Computed values

NbTaCAs (P63mc) / r²SCAN / density of states within about 0.4 eV of the Fermi energy: 0.320 states/eV per atom
(100)-oriented EuC2 surface (I4/mmm), 7.6 Å film / HSE / electron work function: 3.80 eV
PdNb2S2Se4 (C2/m), neutral O interstitial, 27-atom cell, from the pure elements / GGA-PBEsol (remark: doubtful: it includes the strain energy of another functional's geometry) / E_f: -0.42 eV
GaTiHfC (P-3m1) / GGA-PBEsol / density of states within about 0.4 eV of the Fermi energy: 0.368 states/eV per atom
cubic Ti2C, carbon-site sulfur, 6.25% S / GGA-PBEsol / density of states within about 0.4 eV of the Fermi energy: 0.589 states/eV per atom
FrCuO (Cmcm), (100) surface, 6.1 Å film / MS0 / conduction band minimum below the vacuum level: 1.01 eV
(100)-oriented CoBaTe2O8 surface (C2/m), 12.7 Å film / GGA-PBEsol / magnetization M: 0.25 μ_B/atom
Rh5Sn3 (Cmmm), In substituting for Sn (8-fold site), 1 in 12 / GGA-PBEsol / density of states within about 0.4 eV of the Fermi energy: 0.584 states/eV per atom
AgCo4NbTi2 (P2/m) / PET-OMat-S (machine-learned potential) / Hill shear modulus: 49.82 GPa / polycrystalline Young's modulus (Hill): 135.9 GPa / max. Γ phonon freq. (computed cell): 286.2 cm-1 / ΔH_mix relative to Ti3Co4Ag (R-3m) and Nb3Co4Ag (R-3m): -4.435 meV atom⁻¹ / VRH Poisson's ratio: 0.364 / speed of sound (longitudinal, polycrystalline): 5.349 km s⁻¹
LuAgTe2 (P-3m1), (11-20) surface, 10.6 Å film / HSE / ionisation energy: 5.57 eV
Ga2TiF8 (C2/m) / r²SCAN / calculated lowest direct band-gap energy E_dir: 2.259 eV
(110)-oriented AlCuPtMn surface (F-43m), 10.6 Å film / GGA-PBEsol / density of states within about 0.2 eV of the Fermi energy: 0.456 states/eV per atom / spin polarization around the Fermi energy: -11.13 % / maximum atom-resolved spin moment: 3.901 Bohr magnetons
CuPt4La2Si3 (C222), silicon-site arsenic (5-fold site), 1 in 9 / N12 (remark: doubtful: it includes the strain energy of another functional's geometry) / ΔE_sub: 0.52 eV
V4Ga3InO16 (C2) / r²SCAN / electron effective mass: 1.98 mₑ
(001)-oriented ZnMgSr surface (P4/nmm), 8.0 Å film / r²SCAN / electron work function: 2.27 eV
(100)-oriented InCuPt2 surface (I4/mmm), 8.1 Å film / MS0 / density of states within about 0.2 eV of the Fermi energy: 0.459 states/eV per atom
(110)-oriented NiMoTiHf surface (F-43m), 4.4 Å film / HISS (remark: doubtful: it includes the strain energy of another functional's geometry) / surface energy per unit area: 2.21 J m⁻²
RuCrNbTa (P4mm) / MACE-MPA-0 (machine-learned potential) / E_form: -0.23 eV per atom
GaAl3PSb3 (Pm) / HSE (remark: doubtful: it includes the strain energy of another functional's geometry) / ΔH_mix relative to Ga4PSb3 (R3m) and Al4PSb3 (R3m): 13.62 meV atom⁻¹
ZnHgGeTe4 (C2) / PET-OMAD-S (machine-learned potential) / cell volume per atom: 30.4 Å³/atom
ScSrPO (Pmc21), oxygen-site sulfur, 1 in 8 / GGA-PBEsol / ΔE_sub: 2.93 eV
Cd5MgS4Te2 (P3m1), tellurium-site antimony (next to 4 Cd), 1 in 8 / GAM (remark: doubtful: it includes the strain energy of another functional's geometry) / ΔE_sub: 1.30 eV
TaIrCoAl (P4mm), neutral Co-on-Ta antisite, 32-atom cell, from the pure elements / r²SCAN / E_f: 0.89 eV
(110)-oriented NiY2N2 surface (I4/mmm), 9.7 Å film / r²SCAN+rVV10 / density of states within about 0.2 eV of the Fermi energy: 0.132 states/eV per atom